Calculated properties

Crystal	Symmetry	Method	E_form [eV atom⁻¹]
Y2Sc2BN5	R3m	PET-OMat-S (machine-learned potential)	-1.06
ordered Ga0.125Al0.875P	R3m	PBE+D3	-0.62